amorphous SiO2 with 4.1×10¹⁴ OH/cm², Mo(C6H6)2 adsorbed on a full inhibitor layer of bis(dimethylamino)dimethylsilane (bound by SiMe2(NMe2)2 + H* → SiC4H12N* + C2H7N; 2.1 per nm²), less one molecule per cell,, surface cell area 1.45 nm²
functional: HSE06-D3(BJ)//r2SCAN+rVV10
remark: not checked against measurements; a structure isn't fully relaxed; one patch of a glass that a learned potential made; the reference layer relaxed to a lower form; the slab has a lower form
molecular adsorption energy (negative if bound): -0.80 eV

bare ruthenium(0001), bis(cyclopentadienyl)ruthenium adsorbed on a full inhibitor layer of (dimethylamino)trimethylsilane (bound by SiMe3(NMe2) → SiC5H14N* + ½ H2; 1.9 per nm²), less one molecule per cell,, surface cell area 1.57 nm²
functional: r2SCAN+rVV10
remark: not checked against measurements
molecular adsorption energy (negative if bound): -1.00 eV

amorphous Al2O3 with 7.2×10¹⁴ OH/cm², bis(ethylbenzene)molybdenum adsorbed on a full inhibitor layer of aniline (bound by aniline + OH* → C6H6N* + H2O; 4.5 per nm²), surface cell area 1.11 nm²
functional: optB88-vdW//r2SCAN+rVV10
remark: not checked against measurements; crowded by its periodic images; one patch of a glass that a learned potential made; the slab has a lower form
molecular adsorption energy (negative if bound): -0.99 eV

TiN(100) (clean surface), tricarbonyl(2,3-dimethylbutadiene)ruthenium adsorbed on a full inhibitor layer of butylphosphonic acid (bound by BuPO3H2 → PC4H10O3* + ½ H2; 5.6 per nm²), less one molecule per cell,, surface cell area 1.78 nm²
functional: optB88-vdW//r2SCAN+rVV10
remark: not checked against measurements; its electronic state is in doubt
molecular adsorption energy (negative if bound): -0.75 eV

amorphous Si3N4, surface groups: 4.3 NH2/nm² + 4.3 NH/nm², Mo(CO)6 adsorbed on a full inhibitor layer of benzotriazole (bound by benzotriazole + NH2* → C6H4N3* + NH3; 3.4 per nm²), surface cell area 1.16 nm²
functional: optB88-vdW//r2SCAN+rVV10
remark: not checked against measurements; one patch of a glass that a learned potential made; the slab has a lower form
molecular adsorption energy (negative if bound): -0.81 eV

bare tungsten(110), NH3 adsorbed on a full inhibitor layer of aniline (bound by aniline → C6H6N* + ½ H2; 2.0 per nm²), surface cell area 1.48 nm²
functional: RPBE//r2SCAN+rVV10
remark: r2SCAN+rVV10 missed its lab check on layers' densities and losses; the reference surface relaxed to a lower form
molecular adsorption energy (negative if bound): -0.07 eV

amorphous HfO2 with 6.7 OH per nm², HfI4 adsorbed on a full inhibitor layer of bis(dimethylamino)dimethylsilane (bound by SiMe2(NMe2)2 + H* → SiC4H12N* + C2H7N; 1.7 per nm²), 1.19 nm² cell
functional: rev-vdW-DF2//r2SCAN+rVV10
remark: not checked against measurements; one patch of a glass that a learned potential made
molecular adsorption energy (negative if bound): -0.51 eV

bare copper(111), HfCl4 adsorbed on a full inhibitor layer of ethanol (bound by EtOH → C2H5O* + ½ H2; 4.7 per nm²), less one molecule per cell,, surface cell area 1.48 nm²
functional: rev-vdW-DF2//r2SCAN+rVV10
remark: not checked against measurements; includes a rearrangement of the surface; the inhibitors move aside, over an unknown barrier
molecular adsorption energy (negative if bound): -2.11 eV